Calculated properties

Formula  Space group  Method  Thermal expansion along c at 300 K by PBEsol [10⁻⁶/K]
LaB2C2  P4/mbm  PBEsol, quasi-harmonic to first order  13.5